- orthorhombic Si2CN4 in Aea2, Si-site Er: r²SCAN distance between Er and its nearest neighbor N in the +3 charge state 2.29 Å, off-center displacement of Er (charge state +3) 2.02 Å, distance between Er and its nearest neighbor N in the 0 charge state 2.13 Å, off-center displacement of Er (charge state 0) 0.54 Å, distance between Er and its nearest neighbor N in the -1 charge state 2.16 Å, off-center displacement of Er (charge state -1) 0.57 Å
- monoclinic ScAl7N8 (scandium aluminum nitride) in Cm, Sc-site Er, atomically ordered alloy: DD-RSH-CAM distance between Er and its nearest neighbor N in the +1 charge state 2.12 Å, off-center displacement of Er (charge state +1) 0.12 Å, distance between Er and its nearest neighbor N in the 0 charge state 2.13 Å, off-center displacement of Er (charge state 0) 0.01 Å